DFT results

the reaction Ru(cod)* → Ru(cyclo[CCH2CH2CHCHCH2CH2CH])* + H* on Ru(0001) (cod: 1,5-cyclooctadiene) was studied in optB88-vdW//rev-vdW-DF2 (remark: this method puts whole depositions too far uphill), where its reaction energy (each species adsorbed separately) equals -0.36 eV. The reaction GeH3* + H* → GeH2* + H2(g) (elimination from an adsorbed fragment; the group's H leaves with the other site's H) at two bonded surface atoms (Ge-GeH3 and Ge-H) on hydrogen-passivated silicon (110) surface outside the reaction site (periodic surface cell, 1.25 nm²) was studied in HSE06-D3(BJ)//r²SCAN+rVV10 (remark: not checked against measurements), where its reaction energy (to the separated products, at the best site found) equals 1.54 eV. Within RPBE//rev-vdW-DF2, H loss from CH3C(CH)N* to give CH2C(CH)N* and H* on the Si-terminated (10-11) facet of hexagonal-phase MoSi2 (remark: not checked against measurements) is found to have a reaction energy (each species adsorbed separately) of 0.33 eV. The reaction Si-N + HF → Si-F + H-N of one molecule with one Si-N bond in Hf2Si2O5N2 in non-crystalline form (at one 1.68 Å bond picked as typical, with the attacked Si bonded to 3 O and 1 N, and the leaving N to 2 Si and 1 Hf at angles of 117° and 121° to the bond) was studied in r²SCAN+rVV10 (remark: this method missed its lab check on reaction energies; a learned potential made the glass; other bonds change too; the search is unsure in glasses with a metal; the molecule splits at another bond first), where its reaction energy (from the free gas and the empty glass, negative if favourable) equals -0.68 eV. Within r²SCAN+rVV10//rev-vdW-DF2, CH3CH(CH3)NC(ads) → CH3CH(CH2)NC(ads) + H(ads) on the Ni(111) surface (remark: not checked against measurements) is found to have a reaction energy (each species adsorbed separately) of 0.34 eV. Within r²SCAN+rVV10//rev-vdW-DF2, the reaction CH3CH2C* → CH3CHC* + H* on Si-terminated ZrSi2(021) (axes c < a < b) (remark: not checked against measurements) is found to have a reaction energy (each species adsorbed separately) of 0.17 eV. The reaction Mo(NMe2)4 → Mo(NMe2)3* + NMe2* (Mo(NMe2)4 = tetrakis(dimethylamido)molybdenum) at a full inhibitor layer of (dimethylamino)trimethylsilane (bound by SiMe3(NMe2) → SiC5H14N* + ½ H2; 2.0 per nm²) on bare (110) face of tungsten (simulation cell cross-section 1.48 nm²) was studied in r²SCAN+rVV10 (remark: not checked against measurements; a product has no bond to the surface, and might desorb; the inhibitors move aside, over an unknown barrier), where its reaction energy (from the separated reactants to the adsorbed products) equals 0.50 eV. the cleavage of surface-bound AlF into adsorbed Al and F atoms on the Al-terminated (110) facet of Al3Ta was studied in optB88-vdW//rev-vdW-DF2 (remark: this method puts whole depositions too far uphill), where its reaction energy (each species adsorbed separately) equals -0.23 eV. the reaction SiH2CH3* → CH3* + SiH2* on Si-terminated MnP-type RhSi(011) (axes b < a < c) was studied in optB88-vdW//rev-vdW-DF2 (remark: not checked against measurements), where its reaction energy (each species adsorbed separately) equals -0.14 eV. Within RPBE//rev-vdW-DF2, the reaction Rh(EtCp)* + H* → Rh* + EtCpH* on Rh(211) (EtCpH: 1-ethylcyclopentadiene) (remark: this method puts whole depositions too far uphill) is found to have a reaction energy (each species adsorbed separately) of 0.35 eV. Within optB88-vdW//r²SCAN+rVV10, the reaction O-H* + Ti(NMe2)4 → O-Ti(NMe2)3* + HNMe2 (Ti(NMe2)4 = tetrakis(dimethylamido)titanium) on SiOCH, modeled as methylated amorphous SiO2 with 2.8 Si-CH3 and 1.4 OH per nm² (simulation cell cross-section 1.45 nm²) (remark: not checked against measurements; one patch of a glass that a learned potential made; the slab may have a lower form) is found to have a reaction energy (from the separated reactants to the adsorbed products) of -2.01 eV, a reaction energy (from the separated reactants to the separated products) of -1.57 eV and a desorption energy of the gaseous product of 0.44 eV. the surface reaction Al(N(CH3)2)(acac)(ads) → Al(N(CH3)2)(ads) + acac(ads) on RhAl(110) with Al/Rh termination (acac: acetylacetonate) was studied in optB88-vdW//rev-vdW-DF2 (remark: this method puts whole depositions too far uphill), where its reaction energy (each species adsorbed separately) equals 1.37 eV.